First-principles data

MgScAu2Si2 in P-6m2, No. 187
functional: PET-OMat-S (machine-learned potential)
ΔEf: -0.58 eV atom⁻¹

RbSiH3 in P21/m
functional: PET-OMAD-S (machine-learned potential)
ΔEf: -0.16 eV atom⁻¹

KTlCl4 in I41/a, No. 88
functional: DFT (r2SCAN)
ΔEf: -1.35 eV atom⁻¹

Ru4NiAl5 in C2/m
functional: DFT (r2SCAN)
ΔEf: -0.76 eV atom⁻¹

Sr2Pb4TeSe5 in C2, No. 5
functional: BLYP
remark: doubtful: it includes the strain energy of another functional's geometry
ΔEf: -1.06 eV atom⁻¹

Rb2AgNbS4 in Fddd, No. 70
functional: PET-OMat-S (machine-learned potential)
ΔEf: -1.03 eV atom⁻¹

Al3Sb2As in Cmcm, No. 63
functional: DFT (r2SCAN)
ΔEf: -0.08 eV atom⁻¹

La2Cu5PdNi4 in Cmmm, No. 65
functional: DFT-PBEsol
ΔEf: -0.28 eV atom⁻¹

HfNbCoGe2 in C2/m, No. 12
functional: DFT-PBEsol
ΔEf: -0.61 eV atom⁻¹

RuN2 in Pnnm
functional: WC
ΔEf: -0.08 eV atom⁻¹

BaSbO3 in R-3, No. 148
functional: rMS-RPBEl
ΔEf: -1.90 eV atom⁻¹

RbICl in P-1
functional: r2SCAN+D3(BJ)-ATM
ΔEf: -1.64 eV atom⁻¹